r²SCAN run on zinc-blende GaAs, defect pair of substitutional Zn on the Ga site and substitutional Si on the Ga site, charge 0 (remark: such values missed their lab check; one k-point can split like atoms by about 0.3 eV) finished: initial-state As 3d core-level shift ΔEB with respect to the perfect crystal for the atom at 1.4 Å from the defect centre = 0.06 eV, initial-state EB(defective) − EB(pristine) for As 3d, averaged over 2 atoms 3.1 Å from the defect center = 0.36 eV, initial-state EB(defective) − EB(pristine) for As 3d, averaged over 2 atoms 3.2 Å from the defect center = -0.34 eV, initial-state As 3d BE shift vs. pristine bulk (one atom at 4.2 Å from the defect center, lower-valued of 2 distinct environments there) = -0.35 eV, As 3d BE shift vs. defect-free bulk in the initial-state approximation (single atom 4.2 Å from the defect centre, higher-valued of 2 environments at this distance) = 0.38 eV